Calculated properties

When SnBrCl (P6₃mc, No. 186) is calculated with optB86b-vdW, the formation energy is -0.92 eV/atom.

When Rb3Cr2Cl9 (R3m) is calculated with r²SCAN+U, the density is 2.98 g/cm³ and the energy above competing phases is 8 meV/atom.